Calculated properties

| Crystal | Symmetry | experiment | Theory | Shear modulus [GPa] | Young's modulus [GPa] |
|---|---|---|---|---|---|
| Pd3 S4 | R-3m | - | r²SCAN+rVV10 | 31 | 81 |
| Cr1 Hf3 O32 Sr24 | P4/mmm | - | DFT (r2SCAN) | 59 | 147 |
| Ag2 Mg1 S1 Se3 Si1 | Pc | - | DFT (r2SCAN) | 15 | 41 |
| germanium disulfide (GeS2) | P42/nmc | GeS2 (amorphous): shear modulus 6.06 GPa (glass, listed for glass transition range), Young's modulus 20 GPa | r²SCAN+rVV10 | 19 | 49 |
| N2 Sc3 Si1 | P63/mmc | - | DFT-PBEsol | 114 | 273 |
| Au1 Eu3 | Pnma | - | DFT (r2SCAN) | 8 | 21 |
| Ta2Be3 | P-3m1 | - | DFT (r2SCAN) | 123 | 299 |
| O10 Sn3 Sr4 | I4/mmm | - | DFT (r2SCAN) | 87 | 218 |
| Ca1 In2 Ni1 | Cmcm | - | r²SCAN+rVV10 | 36 | 92 |
| Al5 Cu7 Mg1 | Imm2 | - | DFT (r2SCAN) | 67 | 169 |
| Al1 Zn1 | R-3m | - | r²SCAN+D4 | 31 | 85 |
| Ti4SnO10 | P-1 | - | r²SCAN+rVV10 | 107 | 275 |
| Hf1 O6 Si2 | C2/c | - | r²SCAN+rVV10 | 62 | 157 |
| titanium(III) oxyfluoride (TiOF) | P21/c | - | DFT (r2SCAN) | 58 | 154 |
| B19 NbPt | - | - | DFT-PBEsol | 121 | 313 |
| In1 N4 P1 Zn2 | Pmn21 | - | DFT (r2SCAN) | 89 | 229 |
| Al31 Ga1 N32 | P-43m | - | DFT (r2SCAN) | 131 | 326 |
| Sc2Co3Ir | P63/mmc | - | DFT (r2SCAN) | 57 | 153 |
| Pt3TlAs | P4mm | - | r²SCAN+rVV10 | 58 | 154 |
| Ge1 In2 Te1 | P-4m2 | - | r²SCAN+rVV10 | 21 | 55 |
| BaSrO2 | I41/amd | - | DFT (r2SCAN) | 45 | 114 |
| Al2 O6 Se1 | Pnnm | - | DFT (r2SCAN) | 119 | 291 |
| Sc4TcGa | F-43m | - | DFT (r2SCAN) | 27 | 72 |
| Br2 S1 Tb2 | R-3m | - | r²SCAN+D4 | 11 | 30 |